## amorphous In-Zn oxide (In:Zn = 1:1), H atom (neighbours Zn at 1.66 Å (which has 4 O), In at 2.22 Å (5 O); nearest O at 2.16 and 2.45 Å) with the most spin in its sphere at interstitial H (charge 0; as H on metal; nearest metals Zn at 1.7 Å, In at 2.2 Å, Zn at 2.3 Å, In at 2.6 Å and Zn at 2.9 Å)
LAK on r2SCAN geometries results
remark: a learned potential made the glass; the structure isn't a minimum in HSE06; this form is never the stable one in HSE06
isotropic part of the ¹H hyperfine tensor: 657 MHz
smallest-magnitude eigenvalue of the ¹H hyperfine matrix: 655 MHz
principal ¹H hyperfine coupling constant of intermediate magnitude: 657 MHz
largest-magnitude eigenvalue of the ¹H hyperfine matrix: 658 MHz

## an O vacancy with added N near the interface of amorphous Al2O3 on amorphous InGaZnO4, 2.4 Å into the amorphous InGaZnO4 from interface 1
r2SCAN results
remark: one site in one model; a metastable level in HSE06; the glass itself may hold the carrier; the same calculation in HSE06 missed its lab check
(0/-1) charge transition level above the a-InGaZnO4 VBM: 0.87 eV

## amorphous InGaZnO_x (In/Ga/Zn molar ratio 2/2/1), In atom (bonded to 5 O; 2.83 Å from the defect) at interstitial H (charge +1; as a hydroxyl; nearest metals Ga at 2.2 Å, Ga at 2.5 Å, Ga at 2.7 Å, In at 2.8 Å and Ga at 3.3 Å)
LAK on r2SCAN geometries results
remark: such values missed their lab check, which had only other elements; a learned potential made the glass
¹¹⁵In quadrupolar coupling constant C_Q: 246 MHz

## outward diffusion of B at the ferromagnetic Co(0001) surface, 2.1 B atoms/nm², from its most stable site up to 2.15 Å deep to that on the surface
rev-vdW-DF2 + harmonic transition-state theory results
remark: not checked against measurements
common logarithm of the first-order rate constant (s⁻¹) at 200 °C: -3.8
common logarithm of the first-order rate constant (s⁻¹) at 300 °C: -0.9
common logarithm of the first-order rate constant (s⁻¹) at 400 °C: 1.2

## interstitial O2 molecule in amorphous In-Ga-Zn oxide (In:Ga:Zn = 10:1:1), at a site beside a void where it rests at charge 0 as a triplet O2 molecule, with O bonded to In at 2.61 Å, and O bonded to Zn at 2.40 Å, Fermi level at the conduction band minimum, against O2 gas
r2SCAN results
remark: a learned potential made the glass; not checked against measurements, and a related check on crystals missed; without dispersion; one site in one model
defect formation energy E^f[X^q] for q = 0: 1.15 eV
defect formation energy E^f[X^q] for q = -1: 0.78 eV

## Ru(0001)/a-SiO2/Ru(0001) (+1.1 O/nm²), Si atom (bonded to 3 O at 1.65 to 1.73 Å and 1 Ru at 2.34 Å; 2.1 Å into the amorphous SiO2 from the electrode's outer plane) in a stack
r2SCAN ΔSCF results
remark: atoms' shifts narrowly missed their lab check; one small model of the interface; the shift's zero is unsure by a few tenths of an eV; the frozen core made Si's shifts 12% too large in test molecules
Si 2p binding energy shift relative to the average in amorphous SiO2 at 3 to 5.5 Å from the metal: -1.79 eV

## HfO2:Ti (6.25 cat%) in the monoclinic P21/c phase, in-plane cell vectors of the polar phase's (001) plane scaled by -1% biaxial strain, own orientation of lowest energy, one special quasi-random Hf30Ti2O64 cell
r2SCAN+rVV10 results
effective coordination number around Ti: 5.9
mean bond length around Ti: 2.009 angstrom
effective coordination number around Hf: 6.7
mean bond length around Hf: 2.115 angstrom
effective coordination number around O: 3.4
mean bond length around O: 2.108 angstrom

## diamond cubic Si (Fd-3m), N on Si's site next to Sn on Si's site, charge -1, Cs but nearly C3v symmetry, local vibrational mode: the 2nd highest of 2
RPBE at r2SCAN's lattice results
ω_harm (64-site cell, 1 k-point): 601 1/cm

## gas-phase dissociative electron attachment e⁻ + InMe2(Me-amd) → InMe2⁻ + Me-amd, Me-amd: N,N'-dimethylacetamidinato
r2SCAN-D4//ωB97X-D3(BJ) results
remark: not checked against measurements
thermochemical threshold at 0 K: 2.22 eV

## ZrO2 (P42/nmc), manganese on the zirconium site
DD-RSH-CAM results
dNN(Mn–O) at q = -2: 2.13 angstrom
Mn displacement from the ideal lattice site, charge state -2: 0.01 angstrom
dNN(Mn–O) at q = -3: 2.12 angstrom
Mn displacement from the ideal lattice site, charge state -3: 0.09 angstrom

## gas-phase protolysis Ru(C2H5)Cp(CO)2 + CH3OH → Ru(CH3O)Cp(CO)2 + C2H6
ωB97X-D3(BJ) results
length of the newly formed Ru–O bond in the first product: 2.02 angstrom
MBO of the newly formed Ru–O bond in product 1: 0.77
Ru Hirshfeld charge (first product): 0.39 e
length of the new hydrogen–carbon bond in the second reaction product: 1.10 angstrom
H–C Mayer bond order in the second product (new bond): 0.98

## amorphous In-Ga-O with In:Ga = 2:1, In atom (with a share of the trapped electrons; neighbours O at 2.19, 2.30, 2.31, 2.38 and 2.53 Å; nearest metal In at 3.03 Å; 1.86 Å from the defect) at an O vacancy (charge 0; the missing O was bonded to 4 In; nearest metals In at 1.9 Å, In at 2.1 Å, In at 2.2 Å, In at 2.6 Å and In at 3.6 Å)
LAK ΔSCF on r2SCAN geometries results
remark: not checked against measurements; a learned potential made the glass; it may ionize in a larger cell
In 3d XPS binding energy shift vs. the mean over In atoms in the defect-free film: -0.40 eV

## *CH3CHCH2 → *CH3CHCH + *H over Ru(10-15)
harmonic transition-state theory on optB88-vdW//rev-vdW-DF2 results
remark: the same calculation in rev-vdW-DF2 missed its lab check on barriers
decadic logarithm of the forward rate coefficient in s⁻¹ at 200 °C: 8.3
decadic logarithm of the forward rate coefficient in s⁻¹ at 300 °C: 9.1
decadic logarithm of the forward rate coefficient in s⁻¹ at 400 °C: 9.7
log10 of the site-normalized backward rate constant in s⁻¹ at unit coverages, 300 °C: 9.3
log10 of the reactive sticking coefficient at 300 °C: 0.0

## oxygen interstitial defect in a-In-Zn-O, In/Zn = 5/1, at a site where it rests at charge 0 as a peroxide ion, with O bonded to Zn at 2.05 Å, In at 2.30 Å, In at 2.37 Å, and O bonded to In at 2.12 Å, In at 2.23 Å, In at 2.39 Å
r2SCAN results
remark: a learned potential made the glass; not checked against measurements, and a related check on crystals missed; a single hole may be bound too weakly; one site in one model; includes a lasting rearrangement of the glass; in a larger cell the conduction band may take its electrons
effective electron–electron correlation energy U: 0.88 eV

## Ga(C2H5O7P2)(OH)(H2O)2⁻ (aq), trigonal bipyramidal, singlet, ligand bound by 2 phosphoryl O, protonated at alcohol O and phosphoryl O; ligand, in any protonation state: 1-hydroxyethane-1,1-diphosphonate
B3LYP-D4/C-PCM with no outer waters results
highest vibrational wavenumber in the harmonic approximation: 3810 1/cm

## gaseous ZrH2, name: zirconium dihydride
PBE0-D3(BJ)//ωB97X-D3(BJ) results
remark: the singlet is spin-contaminated, so the true gap is probably about twice this
singlet–triplet electronic energy gap (ES − ET): 0.15 eV